Formula; Symmetry; Case; Method; Remark; Result
Pd3Pt2Zn2; -; slab model of the (100) surface, roughly 13 angstroms thick, using the ordered phase's crystallographic axes, outermost palladium atoms replaced by gold; PBEsol; -; work function 5.05 eV
Rb2LiRhH6; P-3m1; (11-20) surface, 8.9 Å film; TM; doubtful: it includes the strain energy of another functional's geometry; surface formation energy 0.39 J/m^2
TaTi; Cmmm, No. 65; (010) surface plane, 8.0 Å thick film; HISS; -; DOS within ~0.2 eV of E_F 0.945 states/eV per atom
Al2Cl8Ti; C2/c, No. 15; neutral Al-on-Ti antisite, 44-atom simulation cell, with respect to the elemental phases; r2SCAN+D3(BJ)-ATM; doubtful: it includes the strain energy of another functional's geometry; formation enthalpy 2.43 eV
Ge2Si5Sn5; Pm, No. 6; -; PBEsol; -; DOS within ~0.4 eV of E_F 0.133 states/eV per atom
RhGa4; P-421c; (110) surface, 10.5 Å film; HSE06; -; computed band-gap energy 0.00 eV
Cd5STe4; Cm; neutral Cd vacancy (site 3 of 5), 30-atom cell; LDA; doubtful; "cell spin magnetic moment 0.118 μB; largest atomic spin magnetic moment 0.034 μB"
AgCl6FrSn; P312, No. 149; -; HSE06; -; volume per atom 36.3 Å³/atom
Ag7Au3In2; P3m1, No. 156; neutral In vacancy defect (next to 3 Ag, 3 Au and 6 In), 48-atom simulation cell, with respect to the elemental phases; r2SCAN+rVV10; doubtful; formation enthalpy -0.16 eV
Au4MgTi; P4/mmm, No. 123; -; PET-OMAD-S (machine-learned potential); -; "G_H 31.69 GPa; E_VRH 88.18 GPa; elastic modulus C11 143.5 GPa; elastic modulus C12 139.0 GPa; elastic modulus C13 111.3 GPa; elastic modulus C33 215.3 GPa"
As2O3; -; neutral O vacancy (site 1 of 3) in a sheet, 20-atom cell; BLYP; -; IP 5.05 eV
MoS2Se2W; Pmc21, No. 26; atomically thin sheet, 1 layer thick; vdW-DF3-opt2; -; IP 5.78 eV
Ca3Cu2Sb4Zn2; P-3m1, No. 164; Cd on the Zn site, substitution level 1/6; HSE06; doubtful: the average over energy may be far from the value at the Fermi level itself, and can even change the other way; DOS within ~0.4 eV of E_F 0.022 states/eV per atom
MoTi3; Imma, No. 74; (110) surface plane, 9.0 Å thick film; SOGGA; -; work function 4.41 eV
CaC6; P63/mmc; La substituting for Ca, 1 in 8; HSE06; -; DOS within ~0.4 eV of E_F 0.175 states/eV per atom
Hf2Ir3Mg; P4/mmm, No. 123; (101) surface plane, 6.0 Å thick film; MS0; doubtful: it includes the strain energy of another functional's geometry; surface formation energy 2.48 J/m^2